{"formula": "Cd3MgO4", "sg": "Cm", "case": "at 5 GPa", "xc": "MACE-MPA-0 (machine-learned potential)", "mean atomic volume [A^3/atom]": 15}
{"formula": "FeMnNi", "sg": "Imm2", "xc": "GGA-PBEsol", "remark": "doubtful", "formation enthalpy [eV atom⁻¹]": 0.0}
{"formula": "O6Pb2SnTi", "sg": "P4mm", "xc": "GGA-PBEsol", "incompressibility [GPa]": 122}
{"formula": "AgCuAl", "sg": "P3m1", "xc": "EAM (force field)", "remark": "without LO-TO splitting", "highest phonon wavenumber at q = 0 (without LO–TO splitting) [cm^-1]": 260}